With r2SCAN meta-GGA, we obtain for Co4 Cu1 Sc1 (F-43m, #216) a largest local moment of 1.80 μ_B, a magnetization of 0.91 T, an absolute DOS spin polarization at EF of 68 % and a magnetic energy difference ΔE = E_other − EFM (lowest-energy other order) of 111.3 meV per magnetic atom.
With r2SCAN meta-GGA, we obtain for Bi2 Fe4 O11 Sr2 (Amm2, #38) a largest local moment of 3.61 μ_B, a magnetization of 0.00 T and a magnetic energy difference ΔE = E_other − EFM (lowest-energy other order) of -352 meV per magnetic atom.
With r2SCAN+rVV10, we obtain for Ba1 Co2 Sb2 (I4/mmm, #139) a largest local moment of 1.09 μ_B, a magnetization of 0.21 T, an absolute DOS spin polarization at EF of 2 % and a magnetic energy difference ΔE = E_other − EFM (lowest-energy other order) of 11 meV per magnetic atom.
With r2SCAN+U, we obtain for Cr1 Fe2 O6 (C2, #5) a largest local moment of 3.56 μ_B, a magnetization of 0.00 T and a magnetic energy difference ΔE = E_other − EFM (lowest-energy other order) of -289 meV per magnetic atom.
Calculations on Mn1 O3 Tc1 (R-3, #148) with r2SCAN+U+rVV10 yield a largest local moment of 4.04 μ_B, a magnetization of 0.42 T and a magnetic energy difference ΔE = E_other − EFM (lowest-energy other order) of -184.5 meV per magnetic atom.
With r2SCAN meta-GGA, we obtain for Al4 Ce1 Ir1 (Cmcm, #63) a largest local moment of 0.80 μ_B, a magnetization of 0.09 T, an absolute DOS spin polarization at EF of 31 % and a magnetic energy difference ΔE = E_other − EFM (lowest-energy other order) of 1 meV per magnetic atom.
With r2SCAN meta-GGA, we obtain for Fe2 Na3 S4 (P-1, #2) a largest local moment of 3.38 μ_B, a magnetization of 0.00 T and a magnetic energy difference ΔE = E_other − EFM (lowest-energy other order) of -219.3 meV per magnetic atom.
As measured, NiCr2S4 (monoclinic, C2/m) has an ordered moment of 2 μB (for Cr, neutron diffraction). With r2SCAN+rVV10, we obtain for NiCr2S4 (P21/m) (remark: the magnetic order is undecided) a largest local moment of 2.60 μ_B, a magnetization of 0.00 T and an absolute DOS spin polarization at EF of 0.0 %.